[RPBE] regular Si-O bond near the interface of HfO2/nitrided SiO2 on Si(001), 1.4 Å into the amorphous SiO2 from interface 2, the first interface of SiO2 with HfO2, total charge 0, reaction: among the atoms of Si-O + a free H atom, a step that breaks Hf-O and Hf-O and forms Hf-O, Hf-O, Hf-O and O-H (remark: one path at one site in one model; a more direct path may be much lower; the path may cross electronic states; may include a change elsewhere in the stack; not checked against measurements): energy of the transition state relative to the neutral site alone and a free H atom = 1.01 eV
[r2SCAN+rVV10] an O vacancy near the interface of SiO2 on Si0.75Ge0.25(001) strained to Si, 5.7 Å into the amorphous SiO2 from interface 1, total charge 0, reaction: Si-Si + a free H atom → Si• + H-Si, or a bridge of H (remark: one path at one site in one model; not checked against measurements): energy of the transition state relative to the neutral site alone and a free H atom = -0.15 eV, FS energy w.r.t. neutral site + H atom at infinite separation = -1.80 eV